Computed values

r²SCAN run on HgO7S2 [P-1, triclinic] finished: formation energy = -1.15 eV/atom
r2SCAN+U run on Mo7Nb8O32W [Fmm2, orthorhombic] finished: formation energy = -2.56 eV/atom